Formula; Space group; Case; Functional; Result
ZnBe2Se3; P3m1, No. 156; temperature: 300, grain: 20; r2SCAN meta-GGA; κL along c at room temperature (r2SCAN-BTE) 16.93 W/mK
ZnGaPS; P3m1, No. 156; temperature: 300, grain: 20; r2SCAN meta-GGA; κL along c at room temperature (r2SCAN-BTE) 25.37 W/mK
FeGa2Al; P-42_1m, No. 113; temperature: 300; r2SCAN meta-GGA; κL along c at room temperature (r2SCAN-BTE) 5.27 W/mK
PtSiS; R3m; temperature: 300; r2SCAN+D4; κL along c at room temperature (r2SCAN-BTE) 44.77 W/mK
K2GaAlSn4; Cc; temperature: 300; r2SCAN meta-GGA; κL along c at room temperature (r2SCAN-BTE) 0.80 W/mK
Be2SnP2Se; I-4m2; temperature: 300, grain: 20; r2SCAN meta-GGA; κL along c at room temperature (r2SCAN-BTE) 17.76 W/mK
ordered Cd0.5Zn0.5GeP2; I-4, No. 82; temperature: 300; r2SCAN+rVV10; κL along c at room temperature (r2SCAN-BTE) 19.59 W/mK
CsInSb4; Pnma; temperature: 300; r2SCAN meta-GGA; κL along c at room temperature (r2SCAN-BTE) 0.50 W/mK
InS; Pnnm; temperature: 300; r2SCAN meta-GGA; κL along c at room temperature (r2SCAN-BTE) 8.74 W/mK
Zn3BeSe4; P-4m2, No. 115; temperature: 300; r2SCAN meta-GGA; "κL along c at room temperature (r2SCAN-BTE) 8.58 W/mK; r2SCAN gain in phonon thermal conductivity at room temperature with all elements monoisotopic 5.4 %"
Pb4Al6O12Te; I-43m, No. 217; temperature: 300; r2SCAN meta-GGA; κL along c at room temperature (r2SCAN-BTE) 1.35 W/mK
AuAsTe; C2/c, No. 15; temperature: 300; r2SCAN+rVV10; κL along c at room temperature (r2SCAN-BTE) 4.43 W/mK
Fe3RuS8; R-3, No. 148; temperature: 300; r2SCAN+rVV10; κL along c at room temperature (r2SCAN-BTE) 32.97 W/mK
HfZr2GeO8; I-42m, No. 121; temperature: 300; r2SCAN meta-GGA; κL along c at room temperature (r2SCAN-BTE) 4.28 W/mK
GeSi8As7; P2/m, No. 10; temperature: 300; r2SCAN meta-GGA; κL along c at room temperature (r2SCAN-BTE) 4.22 W/mK
Pb2Ta2O7; Cmc21; temperature: 300; r2SCAN meta-GGA; κL along c at room temperature (r2SCAN-BTE) 1.40 W/mK